When monoclinic Li₃Ag₂NpS₆ (C2/m) is calculated with r²SCAN, the magnitude of ms(Np) with SOC is 1.64 μB and the magnitude of ms(S) with SOC is 0.14 μB.
When trigonal CsInNpBr₆ (P312) is calculated with r2SCAN+rVV10 shifted to the HSE06 gap, the refractive index n (λ → ∞) is 1.91, the electronic contribution to the dielectric constant is 3.63, the refractive index n (λ = 589 nm) is 1.28, the long-wavelength refractive-index anisotropy is 0.145, the Δn at 589 nm is 0.975 and the photon energy at which the direct absorption coefficient reaches 1 μm⁻¹ is 1.89 eV.
When triclinic BiCuO(AsO₄) (P1̄) is calculated with HSE06, the largest unsigned sphere-projected magnetic moment among copper sites is 0.77 μB.
When triclinic Mn₄Fe₃Ga₂ (P1̄) is calculated with r²SCAN, the average atomic basin volume of manganese from Bader analysis is 12.5 Å³, the average atomic basin volume of iron from Bader analysis is 13.2 Å³ and the average atomic basin volume of gallium from Bader analysis is 15.2 Å³.
We ran r2SCAN+U on Li2Ni(PO4)F (Pnma) and found that its electron DOS mass mde is 10 m₀, its Nc at room temperature is 8e+20 cm^-3, its energy of the next same-spin conduction band above the lowest conduction band is 0.00 eV, its absolute energy difference between the majority- and minority-spin conduction band edges is 0.06 eV, its hole effective mass is 3.9 m₀ and its valence band DOS mass is 3.5 m₀.
When CsCl-type DyZn is calculated with r²SCAN, the bulk modulus B is 66 GPa.
We ran r²SCAN on hexagonal Ir₅B₄ (P6₃/mmc) and found that its average atomic basin volume of iridium from Bader analysis is 15.3 Å³ and its average atomic basin volume of boron from Bader analysis is 5.9 Å³.
We ran r²SCAN on CoNi2Pd3 (Pmmn) and found that its ρλ figure of merit along the worst transport axis is 12.5 ×10⁻¹⁶ Ω m² and its degree of transport spin polarisation is 48 %.
When tetragonal Ba₃Sn₂ (P4₃2₁2) is calculated with r²SCAN, the nearest-neighbour spacing d(Sn–Sn) is 2.97 angstrom, the Ba–Sn nearest-neighbor distance is 3.54 angstrom and the nearest-neighbour spacing d(Ba–Ba) is 3.66 angstrom.
We ran r2SCAN+rVV10 on lithium formate monohydrate (CH₃LiO₃) and found that its H 1s electron count per atom (filled states) is 0.5, its mean energy of the filled hydrogen 1s states measured from the valence band edge is -5.58 eV, its C 2p electron count per atom (filled states) is 2.0, its mean energy of the filled carbon 2p states measured from the valence band edge is -5.21 eV, its O 2p electron count per atom (filled states) is 4.9 and its mean energy of the filled oxygen 2p states measured from the valence band edge is -2.58 eV.
When orthorhombic Sc₃Cu₆Ga₅ (Immm) is calculated with r²SCAN, the λ_dip (reflectance) is 390 nm and the reflectance at the dip is 43 %.
When cubic ordered In₀.₈₇₅Al₀.₁₂₅P (F4̄3m) is calculated with GW (G0W0 from r2SCAN), the quasiparticle residue at the top of the valence band is 0.77, the QP weight at the CBM is 0.79 and the bandgap calculated with spin–orbit coupling (SOC) is 1.72 eV.